Q: What does HSE give for Au₅AgSb [P4/mmm] (-1.5% (100) biaxial strain)?
A: The mean density of states in a window of roughly ±0.2 eV centred on E_F is 0.320 states/eV per atom.

Q: What does r²SCAN+SOC give for Sc₆AlGaO₂ [Fmmm] (-1.5% uniaxial deformation along [010], cell otherwise fixed)?
A: The mean density of states in a window of roughly ±0.2 eV centred on E_F is 0.517 states/eV per atom.

Q: What does mBEEF give for Ir₂PtCu [P4/mmm]?
A: The mean density of states in a window of roughly ±0.2 eV centred on E_F is 0.939 states/eV per atom and the Fermi-surface average of v_F is 4.255 10⁵ m/s.

Task: estimate the r²SCAN+D3(BJ)-ATM result for YGaSnSi [P4/mmm] (+3% biaxial strain in the (110) plane).
Answer: mean density of states in a window of roughly ±0.2 eV centred on E_F 0.393 states/eV per atom, total energy per atom referenced to zero strain 16.20 meV/atom and mean in-plane stress (negative in compression) 3.908 GPa

Q: What does r²SCAN+rVV10 give for Ti₃GeO [Pm3̄m]?
A: The mean density of states in a window of roughly ±0.2 eV centred on E_F is 0.706 states/eV per atom, the electron spin polarization in an energy window around E_F is -19.28 % and the maximum site-projected spin moment is 0.622 μ_B.

Task: estimate the HISS+SOC result for Ni₃CuInBi [P6̄m2].
Answer: mean density of states in a window of roughly ±0.2 eV centred on E_F 0.293 states/eV per atom

Q: What does TM give for Ti₂N₂Se [P3̄m1]?
A: The mean density of states in a window of roughly ±0.2 eV centred on E_F is 0.134 states/eV per atom.

Task: estimate the r²SCAN result for A15 Nb₃Au (-2.4% (001) biaxial strain).
Answer: mean density of states in a window of roughly ±0.2 eV centred on E_F 1.334 states/eV per atom, total energy per atom referenced to zero strain 26.98 meV/atom and mean in-plane stress (negative in compression) -10.50 GPa